compound; space group; theory; result
Nb2SC MAX phase; -; PET-MAD-S 1.6 (machine-learned potential); volume 14 Å³ per atom
K2ScH5; P4/mmm; DFT-PBEsol; bulk modulus 16 GPa